Calculations on Ca2Rh3Bi (space group R-3m, #166) with r²SCAN yield an electronic DOS at the Fermi energy of 0.51 per eV per atom. With r²SCAN, we obtain for AgZnAsS3 (space group Cc) an elastic constant C46 of -8.8 GPa.